Simulation summary

hexagonal lanthanum sesquioxide, +0.5% uniaxial strain along [11-20]; PBE+D3(BJ); calculated band gap Eg: 3.88 eV; vs observed: unstrained La2O3 (P-3m1): band gap 5.5 eV